compound, symmetry, system, theory, remark, result
monoclinic HfO₂, -, "O vacancy, on the O site with 4 Hf neighbours at a mean 2.20 Å, net spin 1 μB at charge -1 and 2 μB at charge -2", DD-r2SCAN, "the spin is unsure; from an extrapolated curve; such barriers missed their lab check, and real ones can be far lower", "classical barrier for electron capture at charge state -1 (configuration-coordinate diagram) 0.03 eV; non-radiative electron-capture barrier by Marcus theory, starting from charge state -1 0.03 eV"
beta-Si₃N₄, P6₃/m, "Si-site As, net spin 1 μB at charge 0 and 0 μB at charge -1, in a metastable form at charge 0", DD-r2SCAN, "it has rearranged away from the named sites; one charge is never the lowest (negative U); from an extrapolated curve; such barriers missed their lab check, and real ones can be far lower", "classical hole-capture energy barrier from the crossing of the configuration-coordinate curves, initial charge -1 0.64 eV"